Simulation summary

DFT-PBEsol run on PbGeSn₄S₄TeSe in Cm (remark: doubtful: the cell and its end members may not have kept one structure) finished: energy of mixing from Pb2Sn4S4TeSe and Ge2Sn4S4TeSe in the Cm structure = 12.62 meV/atom